DFT results

Compound  Case  Method  Remark  ΔE<sub>ads</sub> (negative for stable adsorption) [eV]  Shift in adsorption energy vs. the clean surface (positive if weaker) [eV]
MoO2Br2 adsorbed on Mo(110) precovered with 6.2 O per nm²  1.12 nm² cell  RPBE//rev-vdW-DF2  the same calculation in rev-vdW-DF2 missed its lab check on clean surfaces; the layer rearranges into a higher form than its reference, and a lower one may exist; it may split as it lands  -1.85  1.45